Computed values

crystal	symmetry	theory	C_abs/V of a small sphere in water (400–700 nm) [μm²/μm³]	C_abs/V of a small sphere in water (700–1350 nm) [μm²/μm³]
CuAu7Al2	I4/mmm, No. 139	r²SCAN	22	1.2
Mg6AuGa5	Cmmm, No. 65	r²SCAN	14	0.56
SrY3	P-6m2	r²SCAN	22	5.7
Mg5Zr	P4/mmm, No. 123	r²SCAN	9.0	2.6
TiGaAl2	P4/mmm, No. 123	r²SCAN	13	7.8
Ti3CrCo2	Cmmm, No. 65	r²SCAN	9.7	5.0
La2AgAu	Pm	r²SCAN	30	5.5
Ca2HfTaP4	P2/m	r²SCAN	16	7.2
Sr2Y4Sb3N2	I4/mmm	r2SCAN+rVV10	8.7	4.3
Ba2Pt3CuSi4	P-4m2, No. 115	r²SCAN	29	6.2
Co2As	Fm-3m, No. 225	r²SCAN	18	5.7
ScCu4Ga2	R-3m	r²SCAN	26	2.9
Sr4GaGe3	Pmm2	r²SCAN	12	5.9
NiGaAl	Pnma	r²SCAN	18	6.2
Ag3GeS4	I-42m, No. 121	r²SCAN	5.0	17
δ-Ni3Sb	-	r²SCAN	23	6.2